- pristine TiN (100) facet, surface Ti atom (bonded to 5 N, and to Cl of the adsorbate; 0.1 Å below the adsorbate-free surface's top heavy atom; one of 3 alike) beside reacted Si(nPr)Cl3 (split into C3H7Cl2Si (on Ti) and Cl (on Ti)), coverage 0.86 per nm²: PBEsol ΔSCF on r2SCAN+rVV10 geometries (remark: its lab check passed, but had no case like this; its calibration, in a metal, may not carry over; other products may be lower) binding energy of the Ti 2p3/2 photoemission line (zero at the Fermi level, calibrated using one measured line) 454.95 eV
- MIM structure with a monoclinic HfO₂(010) dielectric and TiN(001) electrodes, Ti atom (bonded to 5 N at 2.01 to 2.24 Å and 1 O at 2.19 Å; in the electrode's outer plane) in a stack: LAK ΔSCF on r2SCAN geometries (remark: atoms' shifts narrowly missed their lab check; one small model of the interface; the stack has a lower, rebuilt form) titanium 2p3/2 photoelectron binding energy Eb below the Fermi level, calibrated to one experimental reference line 455.02 eV, ΔBE (Ti 2p, vs. electrode-interior mean) 0.05 eV
- bare C54-TiSi2(001), surface Ti atom (bonded to 8 Si, and to O of the adsorbate; 0.1 Å above the adsorbate-free surface's top heavy atom; one of 2 alike) beside reacted MoO2Cl2 (split into ClMoO2 (on Si and Ti) and Cl (on Ti)), coverage 0.64 per nm²: PBEsol ΔSCF on r2SCAN+rVV10 geometries (remark: its lab check passed, but had no case like this; the thin slab distorts; the surface is metastable, as it has a lower form; its calibration, in a metal, may not carry over; other products may be lower) binding energy of the Ti 2p3/2 photoemission line (zero at the Fermi level, calibrated using one measured line) 454.14 eV
- monoclinic HfO2(001) between Ti3AlC(001) electrodes, Ti atom (bonded to 1 O at 1.94 Å, 1 C at 2.09 Å and 4 Al at 2.75 to 3.05 Å; in the electrode's outer plane) in a stack: r2SCAN ΔSCF (remark: atoms' shifts narrowly missed their lab check; one small model of the interface; the stack's own moments are left out) titanium 2p3/2 photoelectron binding energy Eb below the Fermi level, calibrated to one experimental reference line 454.54 eV, ΔBE (Ti 2p, vs. electrode-interior mean) 0.37 eV
- (010)-oriented monoclinic ZrO₂ between two (001)-oriented TiN electrodes with O added at an areal density of 5.5 nm⁻², Ti atom (bonded to 1 O at 1.97 Å and 5 N at 2.08 to 2.18 Å; 4.2 Å from the defect's centre; in the electrode's outer plane) at H on O's site (2.0 Å into the monoclinic ZrO2(010) from the electrode's outer plane) in a stack: LAK ΔSCF on r2SCAN geometries (remark: atoms' shifts narrowly missed their lab check; one small model of the interface; includes a wider rearrangement of the stack; atoms move off their sites) titanium 2p3/2 photoelectron binding energy Eb below the Fermi level, calibrated to one experimental reference line 455.76 eV, Ti 2p core-level shift relative to the mean binding energy inside the defect-free electrode 0.84 eV
- a-Ta₂O₅ between two TiN(001) contacts, Ti atom (bonded to 6 N at 2.10 to 2.14 Å; 4.2 Å into the electrode from the electrode's outer plane) in a stack: LAK ΔSCF on r2SCAN geometries (remark: atoms' shifts narrowly missed their lab check; one small model of the interface) titanium 2p3/2 photoelectron binding energy Eb below the Fermi level, calibrated to one experimental reference line 454.97 eV, ΔBE (Ti 2p, vs. electrode-interior mean) -0.02 eV
- bare anatase TiO2(101), surface Ti atom (bonded to 4 O, and to F of the adsorbate; 0.8 Å below the adsorbate-free surface's top heavy atom) beside reacted MoF6 (split into F5Mo (on O and Ti) and F (on Ti)), coverage 0.86 per nm²: HSE06 ΔSCF on r2SCAN+rVV10 geometries (remark: its lab check passed, but had no case like this; its calibration, in a metal, may not carry over; other products may be lower; less sure, as electrons probably drifted into a level that the hole pulls down; less sure for a transition metal in a compound) EB(Ti 2p3/2) (adsorbate-free surface E_vac = 0, calibrated to one experimental line) 463.83 eV
- clean Rh(111), Ti atom (in Cl3Ti; bonded to 3 Cl, and to 3 Rh of the surface) of the adsorbed product of the step TiCl4 → TiCl3* + Cl*, coverage 1.01 per nm²: PBEsol ΔSCF on r2SCAN+rVV10 geometries (remark: its lab check passed, but had no case like this; its calibration, in a metal, may not carry over; the product may have lower forms; less sure for a transition metal in a compound) binding energy of the Ti 2p3/2 photoemission line (zero at the Fermi level, calibrated using one measured line) 454.95 eV